First-principles data

Crystal; Symmetry; Case; Theory; Remark; Result
vapor-phase ligand metathesis of WBr5 with Al(CH3)2Cl giving WBr4Cl and Al(CH3)2Br; -; -; collision-limit rate theory on PW6B95-D3(BJ)//ωB97X-D3(BJ); "not checked against measurements; no saddle was found, and the real rate may be far lower; strong spin-orbit coupling is left out"; "log10 rate constant (upper bound, cm3 molecule-1 s-1, 100 °C, high-P limit) -10.2; log10 rate constant (upper bound, cm3 molecule-1 s-1, 200 °C, high-P limit) -10.0; log10 rate constant (upper bound, cm3 molecule-1 s-1, 300 °C, high-P limit) -10.0; log10 rate constant (upper bound, cm3 molecule-1 s-1, 400 °C, high-P limit) -9.9"
trimolybdenum silicide; No. 223; Zr-for-Mo substitution (Zr(Mo)), Δμi ≤ 0 and vacancy E_f ≥ 0 as the only bounds on the rich limits, no limits from other compounds; optB86b-vdW on r2SCAN geometries; not checked against measurements; "Zr impurity formation energy in the Mo-rich limit, referenced to bulk Zr -0.15 eV; Zr impurity formation energy in the Si-rich limit, referenced to bulk Zr -0.55 eV"
Ir(acac)3* -> Ir(CH3C(O)CC(CH3)O)(acac)2* + H* on Ir(211), Si precoverage 2.2 per nm²; -; 1.82 nm² cell, acac: acetylacetonate; harmonic transition-state theory on r2SCAN+rVV10//rev-vdW-DF2; "the same calculation in rev-vdW-DF2 missed its lab check on clean surfaces' barriers; the barrier may be far too high, as the path may not begin at the reactant's lowest pose; may be too fast, as any rise to the separated fragments isn't counted"; "log₁₀ of the forward rate constant kf (s⁻¹) at 200 °C 5.4; log₁₀ of the forward rate constant kf (s⁻¹) at 300 °C 6.7; log₁₀ of the forward rate constant kf (s⁻¹) at 400 °C 7.7; common logarithm of the reaction probability per molecule striking the surface from the gas at 300 °C 0.0"
hydroxylated bixbyite In2O3(111), with 3.4 bridging OH per nm²; -; "In atom (in C2H6In; bonded to 2 C, and to 2 O of the surface) of the adsorbed product of the step O-H* + InMe3 → O-InMe2* + CH4, coverage 0.56 per nm²"; HSE06 ΔSCF on r2SCAN+rVV10 geometries; "not checked against measurements; the product may have lower forms"; XPS chemical shift of In 3d5/2 referenced to In bound to 3 C in gaseous In(CH3)3 -1.73 eV
sapphire (alumina); -; C-for-O substitution neighboring a Cl-for-O substitution (C(O)–Cl(O)), global-minimum configuration found for each charge state; DD-r2SCAN; "the supercell may bias an open shell's anisotropy; not checked against measurements"; "slope of the defect formation energy versus biaxial strain in the (001) plane (tensile positive) for charge state 0 -472 meV/%; strain sensitivity of the defect formation energy under [100] uniaxial tensile stress, signed minimum over orientations (q = 0) -178 meV/%; maximum ∂E_form/∂ε over orientations, uniaxial tension along [100] with lateral relaxation, charge state 0 -152 meV/%"
an extra Ir atom in borophosphosilicate glass with three B and two P to 14 Si; -; Fermi level at mid-gap; DFT-r2SCAN; "not checked against measurements; the glass is a bond-switching model"; energetically favoured charge state 0.00 e
α-cristobalite SiO2(101) with 2.4 OSiMe3 and 2.4 OH per nm²; -; "C atom (bonded to 3 H and Al; one of 2 alike) of intact adsorbed AlHMe2, coverage 0.61 per nm²"; HSE06 ΔSCF on r2SCAN+rVV10 geometries; "its lab check passed, but had no case like this; one of several forms of this termination"; C 1s binding energy (referenced to the vacuum level of the adsorbate-free surface, calibrated to one measured line) 287.84 eV
H-precovered GaN(0001), reaction site excepted; -; "reaction H2O(g) + CH3* → OH* + CH4(g) (exchange with a surface group; the molecule's H atom bonds to the surface group's C atom, and the rest of the molecule stays on the surface) at a surface Ga atom, H on 3 of every 4 surface atoms, including a neighbouring Ga, 1.05 nm² slab cell"; r2SCAN+rVV10; not checked against measurements; "E_ads before reaction (negative = bound) -1.41 eV; reaction energy ΔE, separated reactants → separated products -0.64 eV; energy of reaction from isolated reactants to adsorbed products, before any product desorbs -1.02 eV; desorption energy of the gaseous product 0.38 eV"